Formula  Symmetry  Method  ρλ along the worst axis [×10⁻¹⁶ Ω m²]
Sr₂BiTe  Cmcm, No. 63  r2SCAN+rVV10  197